Calculated properties

Crystal  Space group  Theory  Remark  Calculated band gap [eV]
C12H12N2Te2  No. 2  r2SCAN+rVV10  -  1.55
F6FeIn  No. 148  GW (G0W0 from r2SCAN)  -  6.24
F6NaRb2Tc  No. 139  HSE06  -  2.65
Ca2K3S6U  No. 12  HSE06  -  2.97
AsDyTe  No. 62  HSE06  4f levels left out  0.53
Br4GdI2Na3  No. 5  HSE06  -  4.27
Co4Ni8Cu  C2/m  r²SCAN  -  0.00
O6RbRuU  No. 74  HSE06  -  2.04
AmO8P2Sn  No. 12  r²SCAN  -  0.00
GaNiS2  No. 115  HSE06  -  1.11
H6Li3Rh  No. 62  HSE06  -  3.51
C15H20O4S  P-1  HSE06  -  4.73
Ba2LaO5Tl  No. 36  HSE06  -  2.28
Ga2La2Zn  No. 12  r²SCAN  -  0.00
BeKMnSe3  No. 63  HSE06  -  0.00
Ca2CrNbO6  I4/m  HSE06  -  3.60
Ag2Sc3Y  No. 26  r²SCAN  -  0.00
CuNi2O6Sb  No. 1  r2SCAN+U  -  0.24
CuLa2Te4  No. 4  HSE06  -  0.00
AsCeClO4  No. 12  HSE06  -  2.44
rhombohedral perovskite Br3CsGe  -  HSE06  -  1.53
Ag3La2Mg  No. 164  r²SCAN  -  0.00
BaO8Os2  No. 12  r2SCAN+rVV10  -  0.34
YAtBr2  C2/m  HSE06  -  3.80
BrCl5TiTl2  No. 107  HSE06  -  2.79
ordered Sc3In0.25Al0.75  No. 123  r²SCAN  -  0.00
CsCuMgS2  No. 67  HSE06  -  3.28
C6H20CuNiO16  No. 2  HSE06  -  4.56
AuCeSb  No. 194  HSE06  -  0.00
Nb3Sb2Te5  I-43m  HSE06  -  1.25
PbCu2F6  C2/m  HSE06  -  4.37
HfSc3  No. 44  r²SCAN  -  0.00